| compound | space group | case | method | electronic DOS in a window of about ±0.2 eV centered on the Fermi energy [states/eV per atom] | ⟨v_F⟩ [10⁵ m/s] | strain energy E_s [meV/atom] | tension-positive uniaxial stress [GPa] |
|---|---|---|---|---|---|---|---|
| AlB2-type MgB2 | P6/mmm | -1.5% uniaxial strain along [11-20] | DFT-LDA | 0.228 | 8.471 | 2.728 | -6.424 |